Simulation summary

non-crystalline GeS2, reaction S-S + CH3OH → S-OCH3 + H-S of one molecule with one S-S bond, at one 2.05 Å bond picked as typical, with the attacked S bonded to 1 S and 1 Ge, and the leaving S to 1 S and 1 Ge at an angle of 101° to the bond, in the product by r2SCAN+rVV10 (remark: a learned potential made the glass) => net Bader charge of the sulfur atom under attack 0.27 e, Bader effective charge of the departing S atom -0.32 e, Bader charge of the molecule-derived O -1.10 e, net atomic charge of the transferred H from Bader analysis 0.03 e